Calculated properties

Q: What does r²SCAN+rVV10 give for Pca2₁ ZrO2 with 3.12% Sr on cation sites, compensated by vacancies on 1.56% of O sites (one Zr31SrO63 quasi-random supercell as a single-domain (111) film, equibiaxial strain of +1%, Voigt axes set with 1 on the long axis and 3 on the polarization vector counted from the fluorite structure) (remark: not checked against measurements)?
A: The piezoelectric tensor component e33 is -1.46 C/m², the piezoelectric tensor component e31 is -1.75 C/m², the piezoelectric tensor component e32 is -1.98 C/m², the piezoelectric tensor component e15 is -0.31 C/m² and the piezoelectric tensor component e24 is 0.65 C/m².

Task: estimate the rev-vdW-DF2 result for the reaction SiH2* → SiH* + H* on Ru(0001).
Answer: Si–H distance in the transition state, breaking bond 2.31 Å, ν_imag of the transition state (magnitude, slab frozen) 297 cm^-1 and net atomic Bader charges summed over the adsorbate in the transition state 0.37 e